DFT results

Co5NiAl6 (100) surface [P2/m, No. 10], 18.0-Å-thick slab by optB88-vdW (remark: doubtful: it includes the strain energy of another functional's geometry) → surface energy 2.08 J/m2
zircon-type ytterbium orthovanadate (100) surface, 3.5-Å-thick slab by PET-OMat-S (machine-learned potential) → surface energy 0.64 J/m2